Calculated properties

excess Ir atom in non-crystalline WO3, in charge state +3, mean value across supercells by DFT-r2SCAN (remark: not checked against measurements; a learned potential made the glass; a saddle is unconfirmed; the glass settles at the lowest site, which raises the barrier; may be too low, as a lower state was found; a lower path may be missing) → barrier to migrate 10 Å from its lowest site 3.65 eV
In1 N1, substitutional arsenic impurity at the nitrogen site (As(N)), electrically neutral by PBEsol (partly with r2SCAN force constants) + T-matrix (remark: not checked against measurements; the host's gap nearly or wholly closes in this functional) → lowest resonant phonon-scattering frequency (sharp or broad, from the scattering phase shifts) 1.9 THz
Zn substituting for Hf near the a-HfO2/a-In3GaZn2O8 interface, d = 1.7 Å from interface 2 (a-HfO2 side), 6-coordinated by O, EF = EV of a-In3GaZn2O8, reservoirs hcp Zn and hcp Hf by DFT-r2SCAN (remark: one site in one model; not converged with the cell's size; not checked against measurements) → formation energy (charge -2) 10.62 eV
bare Ir(111), ordered monolayer of the thiol C6HF5S (R-SH → RS* + ½ H2, R = pentafluorophenyl), 3.93 molecules per nm², 2 per cell by r2SCAN+rVV10 on rev-vdW-DF2 geometries (remark: not checked against measurements; a thicker slab probably binds a little more strongly) → reaction energy per molecule (from the uncoated surface and the gas, negative if favourable) -2.01 eV
a-Al2O3 functionalized with OH at 7.2 groups/nm², C atom (bonded to 3 H and N; one of 4 alike) of intact adsorbed Zr(NEtMe)4, coverage 0.45 × 10¹⁴ cm⁻² by HSE06 ΔSCF on r2SCAN+rVV10 geometries (remark: its lab check passed, but had no case like this; one small patch, and a learned potential made the glass; the surface is metastable, as it has a lower form; at best metastable, as a reacted form is lower; a bond of the surface opens) → core-level C 1s binding energy (from the vacuum level of the adsorbate-free surface, calibrated to one measured line) 290.56 eV
amorphous Ti45Si30C25, melt-quenched, atoms at rest by PBEsol + Kubo-Greenwood (remark: the same calculation in r2SCAN missed its lab check on glasses; some light atoms bonded to each other; a learned potential made the glass) → residual resistivity 200 μΩ cm
aqueous conversion of [Cd(H2PO4)2(H2O)4] (octahedral, singlet, ligand bound by 2 phosphoryl O, protonated at phosphoryl O ×4) to [Cd(H2PO4)2(H2O)3] (trigonal bipyramidal, singlet, ligand bound by 2 phosphoryl O, protonated at phosphoryl O ×4), balanced by liquid water; ligand, in any protonation state: phosphate by ωB97M-V/SMD//B3LYP-D4 with no outer waters (remark: not checked against measurements) → standard Gibbs energy change at 25 °C 9.3 kJ/mol
ZrSiO4 [I41/amd], Mo on Zr's site by DFT-HSE06 (remark: less sure for a partly filled d or f shell; the host's gap may be too narrow) → transition level above valence band (+2/+1) 1.60 eV, transition level below conduction band (+2/+1) 4.86 eV, transition level above valence band (+1/0) 2.91 eV, transition level below conduction band (+1/0) 3.54 eV, transition level above valence band (0/-1) 4.22 eV, transition level below conduction band (0/-1) 2.24 eV
amorphous In-Ga mixed oxide with a molar In-to-Ga ratio of 1:1, In atom (bonded to 4 O and 1 H; to 5 O without the defect; 1.91 Å from the defect) at an O vacancy holding one H (charge -1; as H on metal; the missing O was bonded to 1 In and 3 Ga; nearest metals In at 1.5 Å, Ga at 1.7 Å, Ga at 2.1 Å, Ga at 2.7 Å and Ga at 3.0 Å) by DFT-r2SCAN (remark: such values missed their lab check, which had only other elements; a learned potential made the glass; metals trap two of the electrons, and in HSE06 such forms are almost never as stable as charge +1; includes a lasting rearrangement of the glass) → quadrupole coupling C_Q of ¹¹⁵In 272 MHz, field-gradient asymmetry η 0.39
the reaction Ru(dmpd)2(g) + 7/9 O3(g) → Ru(s) + 11/6 Hdmpd(g) + 7/6 CO2(g), Hdmpd: 2,4-dimethyl-1,3-pentadiene, dmpd: 2,4-dimethylpentadienyl by ωB97M-V with measured sublimation enthalpies (remark: this method missed its lab check) → reaction enthalpy at 298 K -7.65 eV
hydroxylated MgO(111), with 13.1 bridging OH per nm², after adsorbing 4.4 HCl per nm², removal of one surface atom as MgCl2(g), 0.92 nm² cell by rev-vdW-DF2//r2SCAN+rVV10 (remark: not checked against measurements; a rebuilt layer, which a real surface needn't reach; an upper bound) → removal energy (at the easiest site found, with any ligands taken from the surface) 3.55 eV
the aqueous cleavage of the Si-H bond of SiH2(CH3)-H (a cluster model of hydrogen-rich SiC or SiCO) by OH⁻, 3 further explicit waters, etchant at 1 mol/L, associative path by ωB97M-V/SMD//B3LYP-D4 (remark: this method missed its lab check; the change with temperature is unreliable) → Gibbs energy barrier at 80 °C (largest rise from the reactants or any minimum reached first) 72.3 kJ/mol, log10 of the Eyring rate per bond in s⁻¹ (80 °C, 1 mol/L of etchant) 2.2